Calculated properties

| Crystal | Symmetry | System | Functional | Remark | Result |
|---|---|---|---|---|---|
| TaN(001)/a-HfO2/TaN(001) MIM structure with 4.8 added oxygen atoms per nm² | - | Ta atom (bonded to 2 O at 1.97 to 2.10 Å and 4 N at 2.00 to 2.16 Å; bonded to the added N; 0.6 Å outside the electrode's outer plane) at interstitial N (1.6 Å into the amorphous HfO2 from the electrode's outer plane) in a stack | LAK ΔSCF on r2SCAN geometries | atoms' shifts narrowly missed their lab check; one small model of the interface; the stack has a lower, rebuilt form; includes a wider rearrangement of the stack | Ta 4f chemical shift relative to the same atom in the absence of the defect -0.42 eV |
| rhombohedral (R3m) InGaZnO4 in which 6.25% of the Ga is replaced by Ce ([Ce] = 7.7×10²⁰ cm⁻³) | - | layered Ga/Zn ordering, periodically repeated neutral impurities, r2SCAN lattice of the pure host crystal, spin-orbit coupling not included | r2SCAN | not checked against measurements; its carriers are neither clearly free nor bound | total spin moment per impurity 0.71 μB; local magnetic moment of Ce 0.54 μB; magnetic moment μNN on the neighbors of Ce -0.04 μB |
| layered hexagonal phase of AlN containing zinc at 16.7% and silicon at 16.7% of the cation sites, constrained to stay flat | - | epitaxial constraint: wurtzite-phase (0001), biaxial strain -1%, single quasirandom configuration, Al32Zn8Si8N48 | LDA | not checked against measurements | cell length a 3.048 Å; c 4.656 Å |
| CH3NH2* → CH2NH2* + H* on Al/Ru-terminated RuAl(110) | - | - | harmonic transition-state theory on rev-vdW-DF2 | this method missed its lab check on barriers | log10 of the rate constant of the forward reaction in s⁻¹ at 200 °C 6.5; log10 of the rate constant of the forward reaction in s⁻¹ at 300 °C 7.6; log10 of the rate constant of the forward reaction in s⁻¹ at 400 °C 8.3; log10 of the reverse reaction rate per site in s⁻¹ at unit coverages and 300 °C 5.4; base-10 logarithm of the reactive sticking coefficient at 300 °C 0.0 |
| the reaction CH3CH(CH3)OH* → CH3C(CH3)OH* + H* on Ru(0001) precovered with 1.9 chd per nm² | - | 1.59 nm² cell, chd: 1,3-cyclohexadiene | r2SCAN+rVV10//rev-vdW-DF2 | the same calculation in rev-vdW-DF2 missed its lab check on clean surfaces' barriers; the clean surface's cell may differ in width | coverage-induced shift of the transition-state energy from its clean-surface value, both relative to the gas phase 0.32 eV |
| amorphous In-Ga-Zn-O (In:Ga:Zn = 2:1:3) | - | O atom (bonded to 1 In and 3 Zn; 3.66 Å from the defect) at interstitial H (charge -1; as a hydroxyl; nearest metals Zn at 2.5 Å, Ga at 2.7 Å, Zn at 2.7 Å, In at 2.9 Å and In at 2.9 Å) | r2SCAN | not checked against measurements; a learned potential made the glass; it may ionize in a larger cell; metals trap two of the electrons, and in HSE06 such forms are almost never as stable as charge +1; includes a lasting rearrangement of the glass; without the cell's charged background, about 0.2 eV higher per unit of positive charge; with the core hole its sign may differ | O 1s XPS binding energy shift (initial-state approximation) referenced to the mean of all O sites in the defect-free film -0.16 eV; change in the atom's initial-state O 1s binding energy on introducing the defect 0.29 eV |
| tetragonal GaAlSb2 | P-4m2, #115 | bismuth on the gallium site, atomically ordered alloy | r2SCAN+rVV10 | - | number of unpaired electrons in the +2 charge state 0.0; number of unpaired electrons in the +1 charge state 1; number of unpaired electrons in the 0 charge state 0.0; on-site magnetic moment of Bi in the +1 charge state, integrated over the PAW sphere -0.03 μB |
| C | Fd-3m | Au on C's site, net spin 1 μB at charge +2 and 2 μB at charge +1 | HSE06 | the spin is unsure; such barriers missed their lab check, and real ones can be far lower | Marcus hole-capture barrier, q = +1 0.23 eV |
| gas-phase ligand exchange Ni(CH2CHCH2)Cp + Al(N(CH3)2)3 → Ni(N(CH3)2)Cp + Al(CH2CHCH2)(N(CH3)2)2 | - | - | ωB97M-V on a saddle from the learned potential OrbMol-v2 | not checked against measurements; DFT didn't confirm this saddle | transition-state energy without ZPE or thermal corrections vs. the free reactants (singlet route, step 1 of 2) -13.4 kJ mol⁻¹ |
| monoclinic ZrO2 | P21/c | Mg on Zr's site, net spin 1 μB at charge +1 and 0 μB at charge 0 | HISS | the same atoms are lower as another defect; such values missed their lab check | emission bandwidth at 0 K for electron capture by a center of charge +1 0.67 eV |
| substrate-free HfO2 film with a thickness of 10 cation layers, cut parallel to the (111) plane of the polar Pca21 crystal | - | polar axis [001], positive face: F⁻ added, negative face: O → F, 1 each per 45 Å² | one-shot HSE06 on r2SCAN+rVV10 orbitals and geometries | this method missed its lab check; the k-mesh can miss a band edge | ionization energy from the bulk VBM at the positive polar surface 8.86 eV; bulk-based ionization potential (IP) of the negative polar face 7.87 eV |
| HfO2 (orthorhombic, Pbcn, non-polar) with 3.12% of the O sites left vacant without charge compensation | - | coherent with the polar phase's (111) plane at +2% biaxial strain, in its own energetically preferred orientation, Hf32O62 simulation cell | r2SCAN+rVV10 | not checked against measurements | shortest axis of the pseudocubic unit cell 4.994 Å; bpc (apc ≤ bpc ≤ cpc) 5.163 Å; longest pseudocubic lattice parameter 5.515 Å |
| a-InGaZnO4 terminated by OH at an areal density of 6.9 nm⁻² | - | band of the symmetric Si-Cl stretch of Cl bonded to Si (mixed with the Si-Si stretch of Si bonded to three Cl and Si; the highest in wavenumber of 3 such; one mode per cell) at the reacting site after the step O-H* + Si2Cl6 → O-Si(SiCl3)Cl2* + HCl (SiCl3 = trichlorosilyl), cell covering 1.2 square nanometres | r2SCAN+rVV10 | one small patch, and a learned potential made the glass; the product may have lower forms | average interatomic distance in the bonds that stretch 2.054 Å; Cartesian IFC between the bonded atoms in the bond direction 14.1 eV/Å²; relative contribution of the named vibration to the band 48 % |
| W vacancy (V_W) close to the interface between amorphous HfO2 and the underlying monolayer WS2 | - | monolayer WS2 side of interface 2, 3.1 Å in, site with 6 S neighbours | HISS | one site in one model; includes a wider rearrangement of the stack; not converged with the cell's size; a broken-symmetry spin state; the same calculation in HSE06 missed its lab check | effective U for charge state +3 0.69 eV |
| clean Rh(111) single-crystal surface | - | ordered monolayer of the phosphonic acid C11H25O3P (R-PO(OH)2 → RPO3H* + ½ H2, R = undecyl), 3.22 molecules per square nanometre, with 1 in the computational cell | BEEF-vdW on rev-vdW-DF2 geometries | this kind of calculation missed its lab check; such changes were mostly too negative | work function shift ΔΦ on coating -1.13 eV |
| amorphous Ga-Zn oxide (Ga:Zn = 1:1) | - | O atom (bonded to 1 Ga and 2 Zn; 3.46 Å from the defect) at an O vacancy (charge 0; the missing O was bonded to 1 Ga and 3 Zn; nearest metals Zn at 1.4 Å, Zn at 1.8 Å, Zn at 2.1 Å, Ga at 2.2 Å and Ga at 3.5 Å) | r2SCAN | not checked against measurements; a learned potential made the glass; with the core hole its sign may differ | O 1s XPS binding energy shift (initial-state approximation) referenced to the mean of all O sites in the defect-free film -0.12 eV; change in the atom's initial-state O 1s binding energy on introducing the defect 0.28 eV |